With rev-vdW-DF2, we obtain for the reaction cyclo[CH2CH2CH2CHCH2CH2CHCH]* → cod* + H* on Al-terminated θ-CuAl2(001) (cod: 1,5-cyclooctadiene) (remark: this method missed its lab check; the surface itself rearranges) an activation barrier from the adsorbed reactant of 1.18 eV.
With RPBE//rev-vdW-DF2, we obtain for the dissociation step Al(C5H7O2)* → Al* + C5H7O2* (C5H7O2 = acetylacetonate) on Co(0001) (acac: acetylacetonate) (remark: the barrier may be far too high, as the path may not begin at the reactant's lowest pose) an activation barrier from the adsorbed reactant of 2.86 eV.
With rev-vdW-DF2, we obtain for (CH3)2NNH2(ads) → CH3N(CH2)NH2(ads) + H(ads) on the Ru(0001) surface (remark: this method missed its lab check) an activation barrier from the adsorbed reactant of 0.55 eV and an energy of the transition state relative to the gas-phase reactant of -1.26 eV.
Calculations on OCHNCHO* dissociation to CHNCHO* + O* at the (111) surface of copper with optB88-vdW//rev-vdW-DF2 (remark: the same calculation in rev-vdW-DF2 missed its lab check) yield an activation barrier from the adsorbed reactant of 2.31 eV.
Calculations on *Al(C<sub>2</sub>H<sub>5</sub>) → *Al + *C<sub>2</sub>H<sub>5</sub> on NiAl(110), Al/Ni-terminated with optB88-vdW//rev-vdW-DF2 (remark: the same calculation in rev-vdW-DF2 missed its lab check) yield an activation barrier from the adsorbed reactant of 1.41 eV.
Calculations on the elementary step SiCl<sub>2</sub>F* + * → SiClF* + Cl* on CoSi<sub>2</sub>(111) with Si termination with optB88-vdW//rev-vdW-DF2 (remark: the same calculation in rev-vdW-DF2 missed its lab check) yield an activation barrier from the adsorbed reactant of 0.38 eV.
Calculations on the reaction Al(CH3)3Br* → Al(CH3)3* + Br* on Mo(110) with optB88-vdW//rev-vdW-DF2 (remark: the same calculation in rev-vdW-DF2 missed its lab check; an adsorbate has partly split; a pose with a barely broken bond is lower; the path may rise further; only an estimate, as no saddle converged; further bonds break past the saddle) yield an activation barrier from the adsorbed reactant of 0.01 eV.
Calculations on scission of surface-bound CH<sub>3</sub>OH into surface-bound CH<sub>3</sub> and OH on the Al/Co termination of CoAl(110) with optB88-vdW//rev-vdW-DF2 (remark: the same calculation in rev-vdW-DF2 missed its lab check; the program warned about an electronic state) yield an activation barrier from the adsorbed reactant of 1.16 eV and an energy of the transition state relative to the gas-phase reactant of 0.51 eV.
With r2SCAN+rVV10//rev-vdW-DF2, we obtain for CH<sub>3</sub>C(C)(CH<sub>3</sub>)NH<sub>2</sub>(a) → CH<sub>3</sub>C(C)CH<sub>3</sub>(a) + NH<sub>2</sub>(a) on the nickel (111) surface (remark: the same calculation in rev-vdW-DF2 missed its lab check) an activation barrier from the adsorbed reactant of 1.13 eV.
With rev-vdW-DF2, we obtain for the decomposition of surface-bound Al(C<sub>2</sub>H<sub>5</sub>)I<sub>2</sub> to surface-bound AlI<sub>2</sub> and C<sub>2</sub>H<sub>5</sub> on aluminum-terminated Al<sub>3</sub>Ta(110) (remark: this method missed its lab check) an activation barrier from the adsorbed reactant of 0.73 eV and an energy of the transition state relative to the gas-phase reactant of -1.53 eV.
Calculations on CH<sub>3</sub>CH<sub>2</sub>CH<sub>2</sub>CH<sub>3</sub>* dissociation to CH<sub>3</sub>CH<sub>2</sub>CH<sub>2</sub>CH<sub>2</sub>* + H* at the (211) surface of iridium with r2SCAN+rVV10//rev-vdW-DF2 (remark: the same calculation in rev-vdW-DF2 missed its lab check) yield an activation barrier from the adsorbed reactant of 0.23 eV and an energy of the transition state relative to the gas-phase reactant of -0.62 eV.
Calculations on scission of surface-bound Ti(NH<sub>2</sub>)(HI)I into surface-bound Ti(NH<sub>2</sub>)I and HI on the N/Ti termination of TiN(100) with optB88-vdW//rev-vdW-DF2 (remark: the same calculation in rev-vdW-DF2 missed its lab check; the top lies below the separated reactants or products) yield an activation barrier from the adsorbed reactant of 0.11 eV.
Calculations on cyclo[CH(SiCl<sub>2</sub>)CHCHCHCH]* → Cp* + SiCl<sub>2</sub>* on Ni-terminated δ-Ni<sub>2</sub>Si(100) (* = adsorbed, axes b < a < c) with r2SCAN+rVV10//rev-vdW-DF2 (remark: the same calculation in rev-vdW-DF2 missed its lab check) yield an activation barrier from the adsorbed reactant of 1.43 eV.
Calculations on the decomposition of surface-bound CH<sub>2</sub>C(C)C(CH<sub>2</sub>)CH<sub>2</sub> to surface-bound CH<sub>2</sub>CCH<sub>2</sub> and CH<sub>2</sub>CC on aluminum-terminated RuAl(100) with RPBE//rev-vdW-DF2 yield an activation barrier from the adsorbed reactant of 1.20 eV.
Calculations on NH<sub>3</sub>(ads) → NH<sub>2</sub>(ads) + H(ads) on Rh(111) at a CH<sub>2</sub>CHCH<sub>2</sub> precoverage of 2.0 nm⁻² (supercell area of 1.01 nm²) with r2SCAN+rVV10//rev-vdW-DF2 (remark: the same calculation in rev-vdW-DF2 missed its lab check on clean surfaces' barriers; the slab's lower magnetic state isn't used) yield an activation barrier from the adsorbed reactant of 1.33 eV, a reverse activation barrier from the separately adsorbed products of 1.43 eV, an energy of the transition state relative to the gas-phase reactant of 0.31 eV and an energy of the transition state less that on the clean surface, both relative to the gas of 0.19 eV.
Calculations on the reaction Ti(N(CH3)2)Cl2* → TiCl2* + N(CH3)2* on Si-terminated C54-TiSi2(111) with r2SCAN+rVV10//rev-vdW-DF2 (remark: the same calculation in rev-vdW-DF2 missed its lab check) yield an activation barrier from the adsorbed reactant of 0.40 eV.